Crystal & Space group & Case & Method & Result \\
\hline
RbB3O5 & P212121 & no spin & r2SCAN+rVV10 & mass density 3.05 g/cm3; crystal binding energy relative to isolated atoms 6.39 eV per atom \\
K$_4$SBr$_2$ & R-3m, no. 166 & - & r2SCAN+rVV10 & mass density 2.40 g/cm3; energy relative to the most stable decomposition products 64 meV/atom; crystal binding energy relative to isolated atoms 3.00 eV per atom \\
HgAu$_2$SnSe$_4$ & Pc, no. 7 & - & r2SCAN+rVV10 & mass density 7.79 g/cm3; crystal binding energy relative to isolated atoms 3.01 eV per atom \\
Cs$_2$LuAlO$_4$ & I-4, no. 82 & - & r²SCAN & mass density 5.58 g/cm3; energy relative to the most stable decomposition products 21 meV/atom; crystal binding energy relative to isolated atoms 5.38 eV per atom \\